Simulation summary

## Ca₂CrSbO₆ [#12]
DFT-PBEsol results
cell volume per atom: 11 A^3/atom

## InGeS₃ [#12], -1% biaxial strain parallel to (001)
r²SCAN+D3(BJ) results
strain energy per atom: 1.090 meV per atom
average in-plane stress (tensile positive): -0.778 GPa

## KNaHOCl [#6]
DFT-PBEsol results
one-third of the trace of the high-frequency dielectric tensor: 2.471
isotropically averaged refractive index n(λ → ∞): 1.572

## AcSBr [#129], under uniaxial strain of +2.4% in the [001] direction, other dimensions fixed
DFT-HSE06 results
theoretical lowest direct bandgap: 4.462 eV
strain energy per atom: 4.708 meV per atom
tension-positive uniaxial stress: 1.954 GPa

## Al2SSeTe [Cm]
PET-OMat-S+D3(BJ) (machine-learned potential) results
remark: without LO-TO splitting
highest phonon wavenumber at q = 0 (without LO–TO splitting): 411 cm^-1

## YSn [#11]
MACE-MPA-0 (machine-learned potential) results
cell volume per atom: 28 A^3/atom

## Zn₃Al [#166], fixed Au₃Al cell
DFT (LDA) results
remark: doubtful
electronic density of states near the Fermi level (within about 0.2 eV): 0.349 states/eV per atom
mean Fermi speed: 10.53 10⁵ m/s

## NbIr₂ [#141]
HSE12s results
cell volume per atom: 16 A^3/atom